DFT results

At the r2SCAN shifted to the HSE06 gap level, YbRhF6 (Fm-3m, no. 225) shows a static index of refraction (electronic only) of 1.55, an ε∞ of 2.39, a n at 589 nm of 1.58, an Abbe number (νd) of 18, a photon energy hν at the 1 per micron onset of direct absorption of 4.01 eV and a calculated energy difference ΔE (absorption onset minus band gap) of 0.09 eV.

According to r2SCAN+rVV10 shifted to the HSE06 gap, C7H4OBr2 (P21/m) has a static index of refraction (electronic only) of 2.02, an ε∞ of 4.07, a n at 589 nm of 2.16, a static electronic birefringence of 0.648, a birefringence Δn at 589 nm of 0.794 and a photon energy hν at the 1 per micron onset of direct absorption of 3.00 eV.

At the r2SCAN shifted to the HSE06 gap level, Ca2FeN2 (Pnma, no. 62) shows a static index of refraction (electronic only) of 2.72, an ε∞ of 7.41, a n at 589 nm of 3.23, a static electronic birefringence of 0.290, a birefringence Δn at 589 nm of 0.620 and a photon energy hν at the 1 per micron onset of direct absorption of 1.87 eV.

According to r2SCAN shifted to the HSE06 gap, Y2SiS5 (P21/c) has a static index of refraction (electronic only) of 2.51, an ε∞ of 6.31, a n at 589 nm of 2.64, a static electronic birefringence of 0.080, a birefringence Δn at 589 nm of 0.093 and an Abbe number (νd) of 15.

According to r2SCAN+rVV10 shifted to the HSE06 gap, K2MgSiSe4 (I-42m, no. 121) has a static index of refraction (electronic only) of 2.16, an ε∞ of 4.67, a n at 589 nm of 2.25, a static electronic birefringence of 0.103, a birefringence Δn at 589 nm of 0.118 and an Abbe number (νd) of 19.

At the r2SCAN shifted to the HSE06 gap level, KSnPS4 (P2_1/c, no. 14) shows a static index of refraction (electronic only) of 2.32, an ε∞ of 5.40, a n at 589 nm of 2.50, a static electronic birefringence of 0.176, a birefringence Δn at 589 nm of 0.252 and a photon energy hν at the 1 per micron onset of direct absorption of 2.69 eV.

According to r2SCAN shifted to the HSE06 gap, K2Be5As4 (Cmcm, no. 63) has a static index of refraction (electronic only) of 2.92, an ε∞ of 8.54, a n at 589 nm of 3.21, a static electronic birefringence of 0.104, a birefringence Δn at 589 nm of 0.142 and a photon energy hν at the 1 per micron onset of direct absorption of 2.87 eV.

At the r2SCAN+rVV10 shifted to the HSE06 gap level, RaHfS3 (Pm-3m, no. 221) shows a static index of refraction (electronic only) of 2.73, an ε∞ of 7.48, a n at 589 nm of 3.26, a photon energy hν at the 1 per micron onset of direct absorption of 1.89 eV, a calculated energy difference ΔE (absorption onset minus band gap) of 0.36 eV and a photon energy hν at the 10 per micron onset of direct absorption of 2.35 eV.

According to r2SCAN shifted to the HSE06 gap + SOC, IrSeCl (P3m1, no. 156) has a static index of refraction (electronic only) of 2.84, an ε∞ of 8.09, a n at 589 nm of 3.22, a static electronic birefringence of 0.511, a birefringence Δn at 589 nm of 0.585 and a photon energy hν at the 1 per micron onset of direct absorption of 2.23 eV.

At the r2SCAN shifted to the HSE06 gap level, RbKSnO3 (C2/c) shows a static index of refraction (electronic only) of 1.71, an ε∞ of 2.94, a n at 589 nm of 1.74, a static electronic birefringence of 0.056, a birefringence Δn at 589 nm of 0.061 and an Abbe number (νd) of 31.

At the r2SCAN+U+rVV10 shifted to the HSE06 gap level, Cs2CrI2Cl2 (Cmce) shows a static index of refraction (electronic only) of 1.81, an ε∞ of 3.27, a n at 589 nm of 1.86, a static electronic birefringence of 0.045, a birefringence Δn at 589 nm of 0.036 and an Abbe number (νd) of 17.

According to r2SCAN+U shifted to the HSE06 gap, Sr4CoFeO8 (Cmmm, no. 65) has a static index of refraction (electronic only) of 2.84, an ε∞ of 8.08, a n at 589 nm of 1.82, a static electronic birefringence of 0.537, a birefringence Δn at 589 nm of 1.120 and a photon energy hν at the 1 per micron onset of direct absorption of 1.41 eV.